Simulation summary

| compound | space group | system | functional | remark | principal ²⁹Si hyperfine value (smallest in size) [MHz] | principal ²⁹Si hyperfine value (middle in size) [MHz] | principal ²⁹Si hyperfine value (largest in size) [MHz] |
|---|---|---|---|---|---|---|---|
| diamond cubic Si | No. 227 | (H(i)–Se(Si)) defect complex, charge 0, spin 1/2, about C3v symmetry, nucleus: Si with 4 Si at 2.36 Å, 5.86 Å from the atom with the most spin, mean of 6 alike | hybrid DFT (HSE06) | the cell is far too small for this state; the isotropic part lacks core polarization | -15.4 | -15.8 | -17.2 |
| HfSiO4 | I41/amd | Sn on Hf's site, charge +1, spin 1/2, about C1 symmetry, nucleus: Si with 4 O at 1.61 to 1.66 Å, 2.94 Å from the atom with the most spin | hybrid DFT (HSE06) | the isotropic part lacks core polarization | 11.3 | 12.8 | 13.1 |
| beta-Si3N4 | - | Cd(Si), charge 0, spin 1, about Cs symmetry, nucleus: Si with 4 N at 1.72 to 1.73 Å, 1.73 Å from the atom with the most spin | hybrid DFT (HSE06) | the isotropic part lacks core polarization | 14.0 | 14.4 | 14.5 |
| 4H-SiC | P63mc | S on C's site next to vanadium (V, which isn't a vacancy) on Si's site, 4H polytype, charge +1, spin 1, on the quasi-cubic site of C and the quasi-cubic site of Si, about C3v symmetry, nucleus: Si with 4 C at 1.84 to 1.90 Å, 3.16 Å from the atom with the most spin, mean of 6 alike | hybrid DFT (HSE06) | the isotropic part lacks core polarization | -5.02 | -5.52 | -6.93 |
| α-quartz SiO2 | P3221 | Hf on Si's site next to N on O's site, charge +1, spin 1, about C1 symmetry, nucleus: Si with 3 O at 1.59 to 1.60 Å and 1 N at 1.81 Å, 1.81 Å from the atom with the most spin | hybrid DFT (HSE06) | the isotropic part lacks core polarization | 27.0 | 29.4 | 29.9 |
| zinc blende SiGe | - | Re(Si), an ordered alloy, charge 0, spin 1/2, about D2d symmetry, nucleus: Si with 4 Ge at 2.40 Å, 7.86 Å from the atom with the most spin, mean of 8 alike | hybrid DFT (HSE06) | the isotropic part lacks core polarization | -0.86 | -0.99 | -1.35 |
| A-La2O3 | - | (Va(O)–Si(La)) defect complex, charge 0, spin 1/2, on the O site with 4 La at a mean 2.39 Å, about Cs symmetry, nucleus: Si with 3 O at 1.71 to 1.74 Å, part of the defect, 3.96 Å from the atom with the most spin | hybrid DFT (HSE06) | this charge is never the stable one; the isotropic part lacks core polarization | -46.1 | -47.4 | -53.5 |
| ZrSiO4 | No. 141 | (P(Si)–N(O)) defect complex, charge -1, spin 1/2, about C1 symmetry, nucleus: Si with 4 O at 1.61 to 1.63 Å, 3.68 Å from the atom with the most spin | hybrid DFT (HSE06) | this charge is never the stable one; the isotropic part lacks core polarization | 0.14 | 0.90 | -1.26 |
| beta-Ga2O3 | - | (Si(Ga)–Fe(Ga)) defect complex, charge +1, spin 5/2, on the Ga site with 4 O at a mean 1.84 Å and the Ga site with 6 O at a mean 2.00 Å, about Cs symmetry, nucleus: Si with 4 O at 1.65 Å, part of the defect, 3.29 Å from the atom with the most spin | hybrid DFT (HSE06) | the isotropic part lacks core polarization | -0.15 | -0.44 | -1.48 |
| theta-Al2O3 | - | (Si(Al)–Mg(Al)) defect complex, charge -1, spin 1/2, on the Al site with 4 O at a mean 1.77 Å and the Al site with 6 O at a mean 1.93 Å, about C1 symmetry, nucleus: Si with 4 O at 1.68 to 1.77 Å, part of the defect and with the most spin | hybrid DFT (HSE06) | this charge is never the stable one; the isotropic part lacks core polarization | -629 | -630 | -739 |
| zinc blende GaAs | - | (Va(As)–Si(As)) defect complex, charge -1, spin 1/2, about C1 symmetry, nucleus: Si with 4 Ga at 2.35 to 2.41 Å, part of the defect, 4.6 Å from the atom with the most spin | hybrid DFT (HSE06) | this charge is never the stable one; the isotropic part lacks core polarization | -0.54 | 0.64 | 0.65 |
| sinoite (Si2N2O) | - | (P(Si)–F(O)) defect complex, charge -1, spin 1/2, about C1 symmetry, nucleus: Si with 1 O at 1.63 Å and 3 N at 1.70 to 1.73 Å, 4.7 Å from the atom with the most spin | hybrid DFT (HSE06) | this charge is never the stable one; the isotropic part lacks core polarization | -43.3 | -43.4 | -50.3 |